Calculations on Ti3Nb2C4 [C2/m] (-1.2% biaxial strain in the (010) plane) with WC yield a mean density of states in a window of roughly ±0.2 eV centred on E_F of 0.357 states/eV per atom. With DFT (PBEsol), we obtain for In1 Mn1 Nb2 [No. 123] (ε_biax = -0.5% in the (001) plane) a mean density of states in a window of roughly ±0.2 eV centred on E_F of 0.747 states/eV per atom, a mean carrier speed at the Fermi energy of 3.451 10⁵ m/s, a strain energy E_s of 0.988 meV per atom and a direction-averaged in-plane stress σ_ip (positive for tension) of -1.749 GPa. With SCAN+rVV10, we obtain for PuSn3 [Pm-3m] (remark: not the ground state) a mean density of states in a window of roughly ±0.2 eV centred on E_F of 1.819 states/eV per atom, a mean carrier speed at the Fermi energy of 1.718 10⁵ m/s, a spin polarization around the Fermi energy of 76.08 % and a largest atomic spin magnetic moment of 5.427 μB. With r2SCAN+D3(BJ), we obtain for Se2 Sn1 Te2 Zr1 [No. 10] a mean density of states in a window of roughly ±0.2 eV centred on E_F of 0.300 states/eV per atom, an arithmetic mean of the Voigt and Reuss shear moduli of 12.46 GPa, an isotropic Young's modulus in the Voigt–Reuss–Hill (VRH) scheme of 32.44 GPa and a ν_H of 0.302. Calculations on Bi1 Ca2 Mn1 O6 [No. 12] (under uniaxial strain of -1.6% in the [010] direction) with DFT (r2SCAN) yield a mean density of states in a window of roughly ±0.2 eV centred on E_F of 0.186 states/eV per atom, a spin polarization around the Fermi energy of 4.76 %, a largest atomic spin magnetic moment of 2.920 μB, a strain energy E_s of 2.097 meV per atom and a longitudinal stress in uniaxial tension (+) or compression (−) of -3.149 GPa. With GAM, we obtain for Ag1 In1 Li1 Ta1 Te4 [No. 16] a mean density of states in a window of roughly ±0.2 eV centred on E_F of 0.474 states/eV per atom. Calculations on B3 Ga2 Hf5 [No. 166] (at the lattice parameters of Hf5Ga2C3) with DFT (r2SCAN) yield a mean density of states in a window of roughly ±0.2 eV centred on E_F of 0.515 states/eV per atom. With rev-vdW-DF2, we obtain for Ta1 Ti1 W4 [No. 216] a mean density of states in a window of roughly ±0.2 eV centred on E_F of 0.542 states/eV per atom. With DFT (r2SCAN), we obtain for Hf1 Ir1 Si1 [No. 189] a mean density of states in a window of roughly ±0.2 eV centred on E_F of 0.404 states/eV per atom. Calculations on Ni3 Pb4 Pt2 [No. 156] with DFT (r2SCAN) yield a mean density of states in a window of roughly ±0.2 eV centred on E_F of 0.498 states/eV per atom, an arithmetic mean of the Voigt and Reuss shear moduli of 39.54 GPa, an isotropic Young's modulus in the Voigt–Reuss–Hill (VRH) scheme of 106.2 GPa, a stiffness matrix element C11 of 160.8 GPa, a stiffness matrix element C12 of 96.44 GPa and a stiffness matrix element C13 of 73.46 GPa. Calculations on Ge1 Mn2 V1 [No. 123] with AM05 yield a mean density of states in a window of roughly ±0.2 eV centred on E_F of 0.786 states/eV per atom, a mean carrier speed at the Fermi energy of 2.269 10⁵ m/s, a spin polarization around the Fermi energy of -65.74 % and a largest atomic spin magnetic moment of 0.578 μB. With SCAN, we obtain for S2 Ta1 [No. 166] a mean density of states in a window of roughly ±0.2 eV centred on E_F of 0.505 states/eV per atom. Calculations on Cr1 Pd6 Rh1 [No. 123] with MS-B86bl (remark: not the ground state; doubtful) yield a mean density of states in a window of roughly ±0.2 eV centred on E_F of 1.248 states/eV per atom, a spin polarization around the Fermi energy of 36.22 % and a largest atomic spin magnetic moment of 3.227 μB. With v2-sregTM, we obtain for Ta2 Te3 [No. 12] (under uniaxial strain of -1.5% in the [010] direction) a mean density of states in a window of roughly ±0.2 eV centred on E_F of 0.438 states/eV per atom. Calculations on C1 Ge4 Sn1 V4 [No. 119] (at the lattice parameters of SnSi4CGe4) with BEEF-vdW yield a mean density of states in a window of roughly ±0.2 eV centred on E_F of 0.953 states/eV per atom, a spin polarization around the Fermi energy of 26.70 % and a largest atomic spin magnetic moment of 1.836 μB. With DFT (LDA), we obtain for Au5 Ca1 Si2 [No. 71] (under uniaxial strain of +1% in the [010] direction) a mean density of states in a window of roughly ±0.2 eV centred on E_F of 0.319 states/eV per atom, a strain energy E_s of 0.906 meV per atom and a longitudinal stress in uniaxial tension (+) or compression (−) of 1.602 GPa. Calculations on Pd5 Sn1 Te2 [No. 139] (ε_biax = +2% in the (001) plane) with LDA (VWN) yield a mean density of states in a window of roughly ±0.2 eV centred on E_F of 0.465 states/eV per atom. With AM05, we obtain for Co3 Sc4 [No. 166] (at the lattice parameters of Sc4Ir3) a mean density of states in a window of roughly ±0.2 eV centred on E_F of 0.726 states/eV per atom. Calculations on Nb2W3Sn [Cmmm] (on the lattice of V2W3Sn) with DFT (PBEsol) yield a mean density of states in a window of roughly ±0.2 eV centred on E_F of 0.546 states/eV per atom. Calculations on LaAu4Ga3 [P4/mmm] with hybrid DFT (HSE06) yield a mean density of states in a window of roughly ±0.2 eV centred on E_F of 0.414 states/eV per atom. Calculations on In1 Pd7 [No. 139] (P = 2.5 GPa) with LDA (VWN) yield a mean density of states in a window of roughly ±0.2 eV centred on E_F of 1.295 states/eV per atom. Calculations on anti-CdCl2-type Y2C (ε_biax = -1.5% in the (10-10) plane) with BEEF-vdW yield a mean density of states in a window of roughly ±0.2 eV centred on E_F of 0.901 states/eV per atom, a mean carrier speed at the Fermi energy of 2.118 10⁵ m/s, a strain energy E_s of 4.378 meV per atom and a direction-averaged in-plane stress σ_ip (positive for tension) of -2.090 GPa. Calculations on Ge2 Hf1 Si2 Ta3 [No. 6] with DFT (r2SCAN) yield a mean density of states in a window of roughly ±0.2 eV centred on E_F of 0.503 states/eV per atom. With DFT (r2SCAN), we obtain for Al1 O6 Sc1 Ti2 [No. 146] a mean density of states in a window of roughly ±0.2 eV centred on E_F of 0.295 states/eV per atom, a spin polarization around the Fermi energy of 99.64 % and a largest atomic spin magnetic moment of 0.840 μB.